With r²SCAN, we obtain for ordered Hf0.5Ti1.5MoGe2 (Amm2, orthorhombic) a near-Fermi-level density of states (DOS, window half-width ≈ 0.2 eV) of 0.334 states/eV per atom.

With HSE, we obtain for CaSn2Bi2 (R-3m, rhombohedral) (-3% biaxial strain parallel to (10-10), zero out-of-plane strain) a near-Fermi-level density of states (DOS, window half-width ≈ 0.2 eV) of 0.061 states/eV per atom, a strain-induced change in total energy of 17.26 meV/atom and a direction-averaged in-plane stress σ_ip (positive for tension) of -3.088 GPa.

With r²SCAN, we obtain for Ag3BiSe4 (C2/m) a near-Fermi-level density of states (DOS, window half-width ≈ 0.2 eV) of 0.378 states/eV per atom.

With r²SCAN, we obtain for ordered Sr0.5Ca0.5PdAl2Si (C2, monoclinic) a near-Fermi-level density of states (DOS, window half-width ≈ 0.2 eV) of 0.267 states/eV per atom.

With r²SCAN, we obtain for Cd4PbTe5 (R-3m, rhombohedral) (remark: doubtful) a near-Fermi-level density of states (DOS, window half-width ≈ 0.2 eV) of 0.235 states/eV per atom.

Calculations on ScTa2Ga4 (I4/mmm) (on the lattice of ScV2Ga4) with r²SCAN yield a near-Fermi-level density of states (DOS, window half-width ≈ 0.2 eV) of 0.367 states/eV per atom, a shear modulus (VRH average) of 113.0 GPa, a Young's modulus (Voigt–Reuss–Hill average) of 288.2 GPa, a C11 of 315.8 GPa, a C12 of 179.8 GPa and a C13 of 136.8 GPa.

With HSE, we obtain for NiAgCu5 (R3m, rhombohedral) (biaxial ε_∥ = +1%, (0001) plane) a near-Fermi-level density of states (DOS, window half-width ≈ 0.2 eV) of 0.323 states/eV per atom, a strain-induced change in total energy of 1.997 meV/atom and a direction-averaged in-plane stress σ_ip (positive for tension) of 2.271 GPa.

Calculations on Co2Pt3Ni3 (Pm, monoclinic) with HSE yield a near-Fermi-level density of states (DOS, window half-width ≈ 0.2 eV) of 0.306 states/eV per atom, an electron spin polarization in an energy window around E_F of -22.54 % and a maximum local spin moment of 2.407 μB.

With r²SCAN, we obtain for Mo2GaC MAX phase (P63/mmc) (+2.25% shear strain between [1-100] and [11-20]) a near-Fermi-level density of states (DOS, window half-width ≈ 0.2 eV) of 0.538 states/eV per atom, a strain-induced change in total energy of 2.160 meV/atom and a σ_shear of 2.327 GPa.

With PBEsol+SOC, we obtain for Ti4WCu3 (P4/mmm, tetragonal) a near-Fermi-level density of states (DOS, window half-width ≈ 0.2 eV) of 1.000 states/eV per atom, a maximum local spin moment of 0.659 μB and a highest atom-resolved orbital moment m_L in absolute value of 0.006 μB.

With r²SCAN, we obtain for CaAg2PbSSe3 (P1, triclinic) (at p = 0.5 GPa) a near-Fermi-level density of states (DOS, window half-width ≈ 0.2 eV) of 0.460 states/eV per atom.

With optB88-vdW, we obtain for TiPdNiAl (P-6m2, hexagonal) (in the unit cell of HfPdNiAl) a near-Fermi-level density of states (DOS, window half-width ≈ 0.2 eV) of 0.807 states/eV per atom.

Calculations on V2Cu (Fmmm) (+2.4% biaxial strain in the (001) plane) with HSE (remark: doubtful: the k-mesh, or the interpolation on it, may be too coarse) yield a near-Fermi-level density of states (DOS, window half-width ≈ 0.2 eV) of 0.594 states/eV per atom.

With r²SCAN, we obtain for Ni2AuIn2 (P3m1) (at 16 GPa) a near-Fermi-level density of states (DOS, window half-width ≈ 0.2 eV) of 0.450 states/eV per atom.

With GGA-PBEsol, we obtain for MoCo2Pt (P4/mmm, tetragonal) a near-Fermi-level density of states (DOS, window half-width ≈ 0.2 eV) of 1.252 states/eV per atom, a mean Fermi velocity ⟨v_F⟩ of 2.110 10⁵ m/s, an electron spin polarization in an energy window around E_F of 0.22 %, a shear modulus (VRH average) of 141.9 GPa, a Young's modulus (Voigt–Reuss–Hill average) of 366.5 GPa and a C11 of 459.7 GPa.

Calculations on V4N (Pm-3m, cubic) (biaxial ε_∥ = +1%, (110) plane) with r²SCAN yield a near-Fermi-level density of states (DOS, window half-width ≈ 0.2 eV) of 1.054 states/eV per atom, a strain-induced change in total energy of -1.956 meV/atom and a direction-averaged in-plane stress σ_ip (positive for tension) of -2.135 GPa.